LDA predicts that InAl2SeS2 (C2/m) (remark: doubtful: it includes the strain energy of another functional's geometry) has an enthalpy of mixing ΔH_mix from the C2/m end members InAl2S3 and InAl2Se3 of -4.415 meV atom⁻¹.